First-principles data

With r2SCAN+rVV10, we obtain for an orthorhombic InGaN$_2$(110) [wurtzite (10-10)]/tetragonal PtS(101) junction a work of separation of 1.57 J/m², a shortest distance across of 1.71 Å and an interface dipole of -0.83 eV.
Calculations on NbSi$_2$(11−21) with an Au(111) overlayer with r2SCAN+rVV10 yield a work of separation of 2.55 J/m², a work of adhesion (at most twice the metal's surface energy) of 2.45 J/m², a contact angle of 0 degrees and a spacing of 2.11 Å.
With r2SCAN+rVV10, we obtain for a cubic AgBr(100)/rhombohedral Ba$_3$As$_2$O$_8$(0001) junction a work of separation of 0.55 J/m², a shortest distance across of 2.26 Å and an interface dipole of 2.19 eV.
With r2SCAN+rVV10, we obtain for a tetragonal IrO$_2$(110)/rhombohedral In$_6$WO$_{12}$(12-3-1) junction (remark: this method failed a lab check: work of separation) a work of separation of 2.00 J/m².
Calculations on a cubic IrAs$_3$(110)/tetragonal AlInAs$_2$(100) [zincblende (110)] junction with r2SCAN+rVV10 yield a work of separation of 1.65 J/m², a shortest distance across of 2.42 Å and an interface dipole of -0.34 eV.
With r2SCAN+rVV10, we obtain for a cubic ZrRu(100)/rhombohedral CrBr$_3$(0001) junction (remark: this method failed a lab check: work of separation) a work of separation of 1.82 J/m².
With r2SCAN+rVV10, we obtain for an orthorhombic CrB$_4$(100)/orthorhombic RuSb$_2$(010) junction (remark: this method failed a lab check: work of separation) a work of separation of 2.61 J/m².
Calculations on Co-terminated CoSi(111) with a Pb(111) overlayer with r2SCAN+rVV10 yield a work of separation of 1.55 J/m², a work of adhesion (at most twice the metal's surface energy) of 0.93 J/m², a contact angle of 0 degrees and a spacing of 1.82 Å.